First-principles data

| Crystal | Space group | expt. | Theory | Result |
|---|---|---|---|---|
| Na2TiO3 | C2/m | - | HSE06 | electronic permittivity 3.42; lowest optical vibration at Γ 86 cm⁻¹; highest vibration at Γ, with the longitudinal shift 865 cm⁻¹; static birefringence 8.85; lowest polar vibration 88 cm⁻¹ |
| LuZrO3Cl | P4/nmm | - | r²SCAN | electronic permittivity 4.41 |
| elpasolite Rb2NaScF6 | - | - | r²SCAN | electronic permittivity 2.12; lowest optical vibration 66 cm⁻¹; highest vibration at Γ, with the longitudinal shift 555 cm⁻¹; largest principal refractive index 1.46; largest principal Born charge of Sc 3.30 e |
| PbHfF6 | R-3 | - | r²SCAN | electronic permittivity 2.16; lowest optical vibration at Γ 38 cm⁻¹; highest vibration at Γ, with the longitudinal shift 620 cm⁻¹ |
| RbTlI3Br | I4mm | - | r²SCAN | electronic permittivity 4.64; lowest optical vibration at Γ 17 cm⁻¹; highest vibration at Γ, with the longitudinal shift 169 cm⁻¹ |
| WO3 | R3c | WO3 (P21/c): electronic permittivity = 5 (300 K) | r²SCAN | electronic permittivity 5.53 |
| CdGaSbS4 | I-4 | - | r²SCAN | electronic permittivity 9.57 |
| K2MgSnI6 | P312 | - | r²SCAN | electronic permittivity 3.90 |
| ScCl3 | R-3 | - | r²SCAN | electronic permittivity 3.06; lowest optical vibration 80 cm⁻¹; highest vibration at Γ, with the longitudinal shift 391 cm⁻¹; largest principal refractive index 1.80; largest principal Born charge of Sc 3.90 e |
| Na3Ti2Si2O8(PO4) | Cc | - | r²SCAN | electronic permittivity 3.32; lowest optical vibration at Γ 58 cm⁻¹; highest vibration at Γ, with the longitudinal shift 1173 cm⁻¹; mean frequency of the polar vibrations 199 cm⁻¹ |
| LiY3SiSe7 | P63 | - | r²SCAN | electronic permittivity 7.61 |
| KMgBO3 | C2/m | - | r²SCAN | electronic permittivity 2.31 |
| NaLi2BrCl2 | Cmc21 | - | r²SCAN | electronic permittivity 2.39; lowest optical vibration at Γ 59 cm⁻¹; highest vibration at Γ, with the longitudinal shift 419 cm⁻¹; mean frequency of the polar vibrations 154 cm⁻¹ |
| LaHI2 | P63/mmc | - | r²SCAN | electronic permittivity 4.77 |
| demicheleite-(Br) (BiSBr) | Pnma | - | r²SCAN | electronic permittivity 7.51 |
| ZrV2O6Br2 | P-3m1 | - | r²SCAN | electronic permittivity 4.17; lowest optical vibration 68 cm⁻¹; highest vibration at Γ, with the longitudinal shift 993 cm⁻¹; largest principal refractive index 2.08; largest principal Born charge of Zr 8.52 e |
| Na2SrSnS4 | I-42m | - | r²SCAN | electronic permittivity 4.21; lowest optical vibration at Γ 47 cm⁻¹; highest vibration at Γ, with the longitudinal shift 375 cm⁻¹ |
| CaC2-type BaO2 | - | - | PBEsol | electronic permittivity 3.67; lowest optical vibration at Γ 161 cm⁻¹; highest vibration at Γ, with the longitudinal shift 916 cm⁻¹ |
| Sr2YSbO6 | Fm-3m | - | r²SCAN | electronic permittivity 3.67; lowest optical vibration at Γ -170 cm⁻¹; highest vibration at Γ, with the longitudinal shift 819 cm⁻¹ |
| SrBrCl | P4/nmm | - | r²SCAN | electronic permittivity 3.22; lowest optical vibration at Γ 42 cm⁻¹; highest vibration at Γ, with the longitudinal shift 242 cm⁻¹; mean frequency of the polar vibrations 46 cm⁻¹ |
| Li4(BH4)Cl3 | Cc | - | r²SCAN | electronic permittivity 2.43; lowest optical vibration at Γ 55 cm⁻¹; highest vibration at Γ, with the longitudinal shift 2484 cm⁻¹ |
| KAlO2 | Ima2 | - | r²SCAN | electronic permittivity 2.59 |
| TlCl | Cmcm | TlCl (CsCl type, Pm-3m): electronic permittivity = 5.1 (infrared reflectivity oscillator fit) | r²SCAN | electronic permittivity 4.76 |
| Na2MgF4 | Cmmm | - | r²SCAN | electronic permittivity 1.73; lowest optical vibration 106 cm⁻¹; highest vibration at Γ, with the longitudinal shift 569 cm⁻¹; frequency of Na in step with its own copies 223 cm⁻¹ |